First-principles data

We ran LDA on monoclinic Bi2CdZn3Na2K2Sb2 (#8) (remark: doubtful: it includes the strain energy of another functional's geometry) and found that its energy of formation is -0.22 eV per atom.
We ran HSE06 on orthorhombic GaFrP (#71) (remark: doubtful: it includes the strain energy of another functional's geometry) and found that its energy of formation is -0.36 eV per atom.
When monoclinic Bi5SbTe4S5 (#8) is calculated with rev-vdW-DF2, the energy of formation is -0.32 eV per atom.
When tetragonal In2Mg4N (#141) is calculated with MACE-MPA-0 (machine-learned potential), the energy of formation is -0.31 eV per atom.
When hexagonal Na2SeS (#186) is calculated with PBEsol, the energy of formation is -0.81 eV per atom.
When Cd3ZnTe3Se (Cm) is calculated with optB88-vdW (remark: doubtful: it includes the strain energy of another functional's geometry), the energy of formation is -0.45 eV per atom.
When trigonal CdPb5S6 (#164) is calculated with LDA (remark: doubtful: it includes the strain energy of another functional's geometry), the energy of formation is -0.61 eV per atom.
When tetragonal AlNi2Hf2As (#122) is calculated with HSE06, the energy of formation is -0.80 eV per atom.
When monoclinic Sn2Sc8Se3S3 (#12) is calculated with r2SCAN, the energy of formation is -1.61 eV per atom.
When tetragonal InRh3 (#139) is calculated with rev-vdW-DF2 (remark: doubtful: it includes the strain energy of another functional's geometry), the energy of formation is -0.14 eV per atom.
We ran PBEsol on orthorhombic Pb3SnNb2 (#43) and found that its energy of formation is 0.04 eV per atom.
When RuSe2 (C2/m) is calculated with rVV10, the energy of formation is -0.30 eV per atom. In experiments on RuSe2 (Pa-3), the formation enthalpy is -38.6 kcal/mol (298 K).